Computed values

We ran r2SCAN+rVV10 with independent particles and HSE06's gap on As2HgK4 (R-3m) and found that its absorption coefficient at 1310 nm is 0.00 per μm.